First-principles data

N vacancy close to the GaN(0001)/Al₂O₃ interface (1.5 Å into GaN from interface 1, Ga-polarity (0001) face of GaN touching Al₂O₃, 4 bonds to Ga) was studied in DFT-r2SCAN (remark: one site in one model; not converged with the cell's size; the same calculation in HSE06 missed its lab check), where its effective U for charge state -1 equals 1.25 eV and its effective U for charge state -2 equals 0.10 eV.
Within r2SCAN on r2SCAN+rVV10 geometries, one HF molecule in Si₃₂C₁₆O₄₈H₃₂ supercell representing OSG (SiCOH) with one CH₂ bridge per three oxygen bridges (most stable site in a single supercell, center 2.44 Å from the nearest unperturbed host atom, shortest guest–host distance d(H–O) = 1.61 Å) (remark: not checked against measurements; the glass is a bond-switching model) is found to have a dissolution energy (referenced to the free gas, negative if favorable) of -0.53 eV.
Within rev-vdW-DF2, the band of the bend of OH bonded to Si (mixed with the motion of the slab's own bonds; Si-O stretch of OH bonded to Si; 2 modes per cell) at the reacting site before the step O-H* + InMe3 → O-InMe2* + CH4 on α-cristobalite SiO2(101) with 4.9 single silanols per nm² (1.6 nm² cell) (remark: not checked against measurements) is found to have an IIR per cell (E ⊥ surface) of 11 km/mol.
the surface reaction RhCl* → Rh* + Cl* on the Si-terminated MnP-type RhSi(011) surface (axes b < a < c) was studied in rev-vdW-DF2 (remark: this method missed its lab check), where its forward activation barrier from the adsorbed reactant equals 0.26 eV.
Within DFT-PBEsol, ZnO, layered hexagonal, buckling suppressed by constraint, Mg dopant on 41.7% of cation sites (unstressed, disorder represented by a single Zn₂₈Mg₂₀O₄₈ quasirandom cell) (remark: not checked against measurements) is found to have a cell parameter a of 3.453 Å and a c-axis lattice constant of 4.334 Å.
Within r2SCAN ΔSCF on r2SCAN+rVV10 geometries, a Cl atom (in Cl3Sn; bonded to Sn, and to Al of the surface; one of 3 alike) of reacted SnCl4 (split into Cl3Sn (on Al and O) and Cl (on Al)) on clean (0001) face of Al₂O₃ in the alpha phase (adsorption density 0.73 nm⁻²) (remark: not checked against measurements; other products may be lower; less sure, as electrons probably drifted into a level that the hole pulls down) is found to have a Cl 2p3/2 BE shift (reference: Cl attached to Sn in SnCl₄ vapor) of -0.51 eV and a final-state contribution to the Cl 2p3/2 core-level shift relative to Cl bonded to Sn in gas-phase SnCl₄ of -1.08 eV.
Within rev-vdW-DF2//r2SCAN+rVV10, the reaction C5H5* → C5H4* + H* (ligand's decomposition on a metal; following CpH → C5H5* + H) on clean Ir(111) (1.02 nm² supercell) (remark: not checked against measurements) is found to have a reaction energy (ΔE_rxn) of 0.83 eV and a ΔE_rxn, product at the best site found of 0.82 eV.
The reaction Ru(PhEt)(Et-chd) → Ru(PhEt)* + Et-chd* (Ru(PhEt)(Et-chd) = (1-ethyl-1,4-cyclohexadiene)(ethylbenzene)ruthenium) at a full inhibitor layer of pyridine (bound by pyridine → pyridine*; 2.5 per nm²), less one molecule per cell, on clean Ru(0001) (1.57 nm² surface unit cell, gas-phase pressure of 10 Pa) was studied in transition-state theory on optB88-vdW//r2SCAN+rVV10 (remark: not checked against measurements; from a constrained structure, not a true saddle; the top may be a constrained point on the way into the layer; with estimated vibrations), where its Ea(from adsorbed state, 250 °C) in the Arrhenius rate law equals 0.45 eV, its log10 k_fwd (k_fwd in s⁻¹, adsorbed reactant) at 250 °C equals 8.7, its log10 kr (reverse reaction, kr in s⁻¹) at 250 °C equals -3.0 and its decadic logarithm of the reaction probability per incident molecule at 250 °C equals 0.0.
RhCl(CO)₂ on H/Rh(111) at an H precoverage of 11.9 atoms/nm² (supercell area of 1.01 nm²) was studied in r2SCAN+rVV10//rev-vdW-DF2 (remark: the same calculation in rev-vdW-DF2 missed its lab check on clean surfaces; the slab's lower magnetic state isn't used), where its adsorption energy, with more negative values meaning stronger binding equals -3.19 eV and its coverage-induced change in adsorption energy from the clean surface (positive if weaker) equals 0.95 eV.
Within rev-vdW-DF2, Mo/N-terminated β-Mo₂N(001) covered with atomic carbon (supercell area of 1.08 nm²) (remark: the surface itself rearranges) is found to have a WF at 6.5 per nm² of 4.65 eV, an adsorbate Bader charge, averaged over the adlayer, at 6.5 adsorbates/nm² of -1.19 e, a WF at 7.4 per nm² of 4.84 eV and an adsorbate Bader charge, averaged over the adlayer, at 7.4 adsorbates/nm² of -1.05 e.
the anatase polymorph of TiO₂ with 1 O-site vacancy and substitution of 2 Ti by Sc per 24 formula units (lowest arrangement found, stress-free, space group Pmm2, the ideal anatase cell's axes a ≤ b, single domain at 0 K and fixed strain) was studied in DFT (LDA) (remark: the same calculation in r2SCAN+rVV10 missed its lab check), where its secant permittivity along a between ±1 MV/cm equals 50.9, its field-induced polarization along a at 1 MV/cm equals 4.42 μC/cm² and its energy-storage density W at E = 1 MV/cm (E ∥ a) equals 2.19 J/cm³.
Within HSE06 on r2SCAN geometries, an In atom (neighbours O at 2.18, 2.24 and 2.29 Å; H at 1.86 Å; nearest metal Zn at 2.68 Å; 1.86 Å from the defect) at an O vacancy holding one H (charge -1; as H on metal; the missing O was bonded to 2 In, 1 Ga and 1 Zn; nearest metals In at 2.0 Å, In at 2.2 Å, Ga at 2.2 Å, Zn at 2.3 Å and Ga at 3.5 Å) in amorphous InGaZnO_x (In/Ga/Zn molar ratio 1/3/2) (remark: such values missed their lab check, which had only other elements; a learned potential made the glass; metals trap two of the electrons, and in HSE06 such forms are almost never as stable as charge +1) is found to have a C_Q (e²qQ/h) of ¹¹⁵In of 206 MHz and a quadrupole asymmetry parameter η of 0.68.